Computed values

At the ωB97M-V/SMD//B3LYP-D4 level, Si–N bond cleavage by aqueous H$_2$PO$_4$⁻ in the silicon nitride cluster model Si(NH$_2$)F$_2$-NHSiH$_3$ (3 extra explicit H2O, [etchant] = 1 M, associative pathway) (remark: this method missed its lab check) shows a Gibbs free energy of association of the separated reactants into the reactant complex at 25 °C of 20.5 kJ/mol, a ΔG at 25 °C from the separated reactants to the first transition state (Si–O bond formation with hydrogen transfer) of 31.4 kJ/mol, a relative Gibbs energy of intermediate 1 (adduct, 25 °C, separated reactants = 0) of -35.5 kJ/mol, a Gibbs free energy of TS2 (Si–O bond formation) relative to the separated reactants at 25 °C of -2.3 kJ/mol, a Gibbs free energy of the second intermediate (adduct) relative to the separated reactants at 25 °C of -17.5 kJ/mol and a free energy of the third activated complex (H transfer) relative to the sum of the individual reactant free energies at 25 °C of -8.9 kJ/mol.
At the ωB97M-V/SMD//B3LYP-D4 level, H$_3$PO$_4$-mediated Al–N bond scission in the AlN model cluster Al(OH)F(H$_2$O)-NHAl(OH)$_2$(H$_2$O) in water (3 extra explicit H2O, [etchant] = 1 M, incoming ligand coordinates to the metal first) (remark: this method missed its lab check; includes the metal's uptake of water; the metal may hold too few waters; forms with a further bridge, which can be much lower, were left out) shows a Gibbs free energy of association of the separated reactants into the reactant complex at 25 °C of -25.6 kJ/mol, a free energy of the Al–O bond-forming transition state TS1 relative to the isolated reactants at 25 °C of -16.0 kJ/mol, a G(intermediate) − G(separated reactants) at 25 °C (bond intact, new non-aqua ligand on the metal) of -73.5 kJ/mol and a ΔG of the product complex vs. separated reactants (25 °C) of -114.3 kJ/mol.
According to LC-ωPBE-D3(BJ)/SMD//B3LYP-D4, HF$_2$⁻-induced Si-H bond rupture in the Si(CH$_3$)$_3$-H cluster of hydrogen-rich SiC or SiCO in water (3 extra explicit H2O, [etchant] = 1 M, direct route, no adduct) (remark: this method missed its lab check) has a Gibbs free energy of association of the separated reactants into the reactant complex at 25 °C of 26.8 kJ/mol, a transition-state Gibbs energy with respect to the separated reactants at 25 °C (Si-F bond forming, Si-H bond breaking, hydrogen transfer) of 104.4 kJ/mol and a ΔG of the product complex vs. separated reactants (25 °C) of -50.3 kJ/mol.
According to LC-ωPBE-D3(BJ)/SMD//B3LYP-D4, the aqueous cleavage of the Ge-Ge bond of GeH3-GeH3 (a cluster model of germanium) by acid hydrolysis with H3O⁺ (3 extra explicit H2O, [etchant] = 1 M, direct route, no adduct) (remark: this method missed its lab check) has a Gibbs free energy of association of the separated reactants into the reactant complex at 25 °C of 32.6 kJ/mol, a ΔG(separated reactants → TS, 25 °C) for concerted Ge–O formation, Ge–Ge cleavage and 2 H transfers of 201.4 kJ/mol and a ΔG of the product complex vs. separated reactants (25 °C) of 44.2 kJ/mol.
At the PBE0-D3(BJ)/SMD//B3LYP-D4 level, the H$_3$PO$_4$-assisted hydrolysis of the Si-O bond of SiF$_3$-OH in aqueous solution (3 extra explicit H2O, [etchant] = 1 M, associative pathway) (remark: this method missed its lab check) shows a Gibbs free energy of association of the separated reactants into the reactant complex at 25 °C of 2.0 kJ/mol, a free energy of the Si–O bond-forming transition state TS1 relative to the isolated reactants at 25 °C of 36.6 kJ/mol, a relative Gibbs energy of intermediate 1 (adduct, 25 °C, separated reactants = 0) of 14.8 kJ/mol, a G(TS2, 2 H transfers) − G(separated reactants) at 25 °C of 15.5 kJ/mol, a Gibbs free energy of the second intermediate (adduct) relative to the separated reactants at 25 °C of 6.2 kJ/mol and a relative Gibbs energy of intermediate 3 (adduct, 25 °C, separated reactants = 0) of 14.5 kJ/mol.
At the ωB97M-V/SMD//B3LYP-D4 level, the aqueous oxidation of the Si-Si bond of SiH(OH)-Si on an edge of a ten-atom cage cut from silicon and capped with H, as on a (100) face (a cluster model of silicon) by ClO⁻ (3 further explicit waters, etchant at 1 mol/L, multistep oxidation) (remark: this method missed its lab check) shows a Gibbs free energy of association of the separated reactants into the reactant complex at 25 °C of 14.3 kJ/mol, a free energy of the Si–O bond-forming transition state TS1 relative to the isolated reactants at 25 °C of 37.3 kJ/mol, a relative Gibbs energy of the intermediate adduct (25 °C, separated reactants taken as zero) of 19.8 kJ/mol, a Gibbs energy of the second transition state relative to the separated reactants (Si-O forms, Si-Si breaks and O-Cl breaks, 25 °C) of 37.1 kJ/mol and a ΔG of the product complex vs. separated reactants (25 °C) of -464.3 kJ/mol.
At the ωB97M-V/C-PCM//B3LYP-D4 level, the aqueous cleavage of the Si-Si bond of Si(OH)3-SiH2CH3 (a cluster model of carbon-doped silicon) by HF2⁻ (3 further explicit waters, etchant at 1 mol/L, associative path) (remark: this method missed its lab check) shows a Gibbs free energy of association of the separated reactants into the reactant complex at 25 °C of 8.5 kJ/mol, a ΔG at 25 °C from the separated reactants to the first transition state (Si–F bond formation with hydrogen transfer) of 59.8 kJ/mol, a relative Gibbs energy of the intermediate adduct (25 °C, separated reactants taken as zero) of 29.5 kJ/mol, a ΔG(separated reactants → TS2) at 25 °C (H transfer with Si–Si bond breaking) of 83.9 kJ/mol and a ΔG of the product complex vs. separated reactants (25 °C) of -107.8 kJ/mol.
At the LC-ωPBE-D3(BJ)/SMD//B3LYP-D4 level, the aqueous cleavage of the Si-C bond of Si(OH)2F-CH3 (a cluster model of a low-k organosilicate) by HF with H3O⁺ (3 further explicit waters, etchant at 1 mol/L, its parts already together, associative path) (remark: this method missed its lab check) shows a Gibbs free energy of association of the separated reactants into the reactant complex at 25 °C of 26.7 kJ/mol, a ΔG at 25 °C from the separated reactants to the first transition state (Si–F bond formation with hydrogen transfer) of 63.6 kJ/mol, a relative Gibbs energy of the intermediate adduct (25 °C, separated reactants taken as zero) of 47.1 kJ/mol, a ΔG(isolated reactants → transition state 2) for Si–C cleavage accompanied by H transfer at 25 °C of 154.4 kJ/mol and a ΔG of the product complex vs. separated reactants (25 °C) of -67.2 kJ/mol.
According to ωB97M-V/C-PCM//B3LYP-D4, H$_2$O$_2$/HCl oxidation of the Si-H bond in the SiGe cluster model SiH(GeH$_3$)$_2$-H, in water (one-step oxidation by 1 molar preassociated etchant with 3 added explicit waters) (remark: this method missed its lab check) has a Gibbs free energy of association of the separated reactants into the reactant complex at 25 °C of 51.2 kJ/mol and a ΔG of the product complex vs. separated reactants (25 °C) of -395.5 kJ/mol.
At the PBE0-D3(BJ)/SMD//B3LYP-D4 level, peroxyacetic acid/HF oxidation of the Si-H bond in the SiGe cluster model SiH(GeH$_3$)$_2$-H, in water (one-step oxidation by 1 molar preassociated etchant with 3 added explicit waters) (remark: this method missed its lab check) shows a Gibbs free energy of association of the separated reactants into the reactant complex at 25 °C of 22.5 kJ/mol, a transition-state free energy at 25 °C referenced to infinitely separated reactants (Si–O and H–O bonds formed, Si–H and O–O bonds broken, 4 H transferred) of 118.3 kJ/mol and a ΔG of the product complex vs. separated reactants (25 °C) of -393.5 kJ/mol.
According to LC-ωPBE-D3(BJ)/SMD//B3LYP-D4, the aqueous cleavage of the Si-Si bond of SiH(NH2)2-SiH3 (a cluster model of silicon-rich nitride) by water (model with 3 extra explicit waters, reacting associatively in pure water) (remark: this method missed its lab check) has a Gibbs free energy of association of the separated reactants into the reactant complex at 25 °C of 16.4 kJ/mol, a ΔG(separated reactants → TS1) for Si-O formation with 2 H transfers at 25 °C of 68.6 kJ/mol, a relative Gibbs energy of intermediate 1 (adduct, 25 °C, separated reactants = 0) of -8.4 kJ/mol, a relative Gibbs energy of TS2 (hydrogen transfer, 25 °C, separated reactants as zero) of 16.8 kJ/mol, a Gibbs free energy of the second intermediate (adduct) relative to the separated reactants at 25 °C of -2.3 kJ/mol and a Gibbs energy ΔG of transition state 3 (silicon–oxygen bond formation) at 25 °C with respect to the reactants at infinite separation of 35.8 kJ/mol.
According to LC-ωPBE-D3(BJ)/SMD//B3LYP-D4, the cleavage of the Ti–O bond by aqueous OH⁻ in the Ti(OH)$_3$-OTi(OH)$_3$ cluster model of TiO$_2$ (2 extra explicit H2O, [etchant] = 1 M, hydrolysis pathway) (remark: this method missed its lab check; includes the metal's uptake of water; the metal may hold too few waters; forms with a further bridge, which can be much lower, were left out) has a Gibbs free energy of association of the separated reactants into the reactant complex at 25 °C of -49.7 kJ/mol, a Gibbs energy of the activated complex for titanium–oxygen bond rupture minus that of the isolated reactants at 25 °C of -13.6 kJ/mol and a ΔG of the product complex vs. separated reactants (25 °C) of -28.4 kJ/mol.